Calculated properties

compound  symmetry  system  method  remark  result
Sc2Pd3Al  P-3m1  neutral Al-on-Pd antisite (next to 1 Al, 6 Pd and 7 Sc), 48-atom cell  r²SCAN  -  electronic DOS in a window of about ±0.4 eV centered on the Fermi energy 0.508 states/eV per atom
WMoSeTe3  Pm  Bi substituting for Te (site 3 of 6), 8.33% Bi  rev-vdW-DF2  -  electronic DOS in a window of about ±0.4 eV centered on the Fermi energy 0.401 states/eV per atom
Ni4AuIn  F-43m  Hg substituting for Au, 1 in 4  rVV10  not the ground state; doubtful  electronic DOS in a window of about ±0.4 eV centered on the Fermi energy 1.188 states/eV per atom
L10 RhV  -  Co on the vanadium site, 1/16 substitution  r²SCAN  doubtful: the cells may be in different spin or electronic states, so their differences needn't come from the stated change  electronic DOS in a window of about ±0.4 eV centered on the Fermi energy 0.970 states/eV per atom
tetragonal intermetallic ScZnGa$_{5}$  P4/mmm, no. 123  neutral native Ga interstitial, 28-atom host supercell  HISS  -  electronic DOS in a window of about ±0.4 eV centered on the Fermi energy 0.280 states/eV per atom
trigonal magnesium lanthanum silicide (Mg$_{6}$La$_{2}$Si$_{3}$)  P31m, no. 157  Zr on the La site, 1/12 substitution  r²SCAN  -  electronic DOS in a window of about ±0.4 eV centered on the Fermi energy 0.215 states/eV per atom
tetragonal intermetallic YCuIn$_{5}$  P4/mmm, no. 123  neutral Y vacancy, 28-atom host supercell  r2SCAN+SOC  -  electronic DOS in a window of about ±0.4 eV centered on the Fermi energy 0.429 states/eV per atom
1T-NbS2  P-3m1  -  rev-vdW-DF2  -  electronic DOS in a window of about ±0.4 eV centered on the Fermi energy 0.518 states/eV per atom
TiNbNi2Si4  P4mm  Ge substituting for Si (site 2 of 3), 1 in 16  HSE  -  electronic DOS in a window of about ±0.4 eV centered on the Fermi energy 0.490 states/eV per atom
Mn2AlB2 MAB phase  Cmmm  Ga substituting for B, 1 in 10  HSE  doubtful: it relaxed to a cell whose proportions differ from the given one's by over 8%  electronic DOS in a window of about ±0.4 eV centered on the Fermi energy 0.272 states/eV per atom; spin polarisation in the vicinity of the Fermi level 2.51 %; M$_{tot}$ per cell 35.52 μB; largest atomic spin magnetic moment 3.801 μB
trigonal CNSiTi$_{3}$  P-3m1, no. 164  O on the C site, 1/8 substitution  GGA-PBEsol  -  electronic DOS in a window of about ±0.4 eV centered on the Fermi energy 0.362 states/eV per atom
Pd4Ag2Hg  Immm  -  GGA-PBEsol  -  electronic DOS in a window of about ±0.4 eV centered on the Fermi energy 0.752 states/eV per atom; isotropic shear modulus μ (Hill approximation) 47.34 GPa; Young's modulus (Voigt–Reuss–Hill average) 129.2 GPa; highest zone-center phonon frequency of the computed cell 201.7 cm-1; mixing energy relative to Pd$_{4}$Ag$_{3}$ and Pd$_{4}$Hg$_{3}$ in the Immm structure -4.156 meV/atom; isotropic Poisson ratio (VRH) 0.365
cubic intermetallic Pd$_{7}$Cu  Fm-3m, no. 225  Fe on the Cu site, 1/4 substitution  optB86b-vdW  doubtful  electronic DOS in a window of about ±0.4 eV centered on the Fermi energy 1.332 states/eV per atom; M$_{tot}$ per cell 7.703 μB
orthorhombic yttrium manganese germanide (YMnGe)  Pnma, no. 62  neutral Mn vacancy, 24-atom host supercell  r2SCAN+rVV10  -  electronic DOS in a window of about ±0.4 eV centered on the Fermi energy 0.548 states/eV per atom; spin polarisation in the vicinity of the Fermi level -10.86 %; M$_{tot}$ per cell 3.53 μB; largest atomic spin magnetic moment 3.953 μB
trigonal NbS$_{3}$SeSn  P3m1, no. 156  -  r2SCAN+D3(BJ)+SOC  -  electronic DOS in a window of about ±0.4 eV centered on the Fermi energy 0.334 states/eV per atom
cubic intermetallic VWMoRu  F-43m, no. 216  Hf on the vanadium site, 1/8 substitution  rMS-RPBEl  -  electronic DOS in a window of about ±0.4 eV centered on the Fermi energy 0.895 states/eV per atom
monoclinic intermetallic Ru$_{3}$Ni$_{2}$Al$_{5}$  P2/m, no. 10  -  DFT-LDA  -  electronic DOS in a window of about ±0.4 eV centered on the Fermi energy 0.311 states/eV per atom
trigonal barium scandium bismuth oxide (Ba$_{3}$Sc$_{2}$BiO$_{9}$)  P-3m1, no. 164  -  mBEEF  -  electronic DOS in a window of about ±0.4 eV centered on the Fermi energy 0.614 states/eV per atom
monoclinic intermetallic Y$_{4}$CuIn  P2$_{1}$/m, no. 11  Sr on the Y site (12-fold site), 1/16 substitution  DFT-LDA  -  electronic DOS in a window of about ±0.4 eV centered on the Fermi energy 1.075 states/eV per atom
Mo2Ge3  C2/m  neutral Ge vacancy (site 3 of 3), 30-atom cell  r2SCAN+D3(BJ)  -  electronic DOS in a window of about ±0.4 eV centered on the Fermi energy 0.513 states/eV per atom
tetragonal intermetallic Mo$_{5}$Ag$_{2}$  I4/mmm, no. 139  -  WC  -  electronic DOS in a window of about ±0.4 eV centered on the Fermi energy 0.829 states/eV per atom
cubic intermetallic NbW$_{3}$  Fm-3m, no. 225  -  HISS  -  electronic DOS in a window of about ±0.4 eV centered on the Fermi energy 0.324 states/eV per atom
tetragonal intermetallic Hf$_{5}$Co$_{2}$Au  I4/mcm, no. 140  Ga on the Au site, 1/4 substitution  MS-PBEl  -  electronic DOS in a window of about ±0.4 eV centered on the Fermi energy 0.968 states/eV per atom
tetragonal vanadium(IV) sulfide (VS$_{2}$)  P4$_{2}$/mnm, no. 136  -  MS-PBEl  -  electronic DOS in a window of about ±0.4 eV centered on the Fermi energy 0.794 states/eV per atom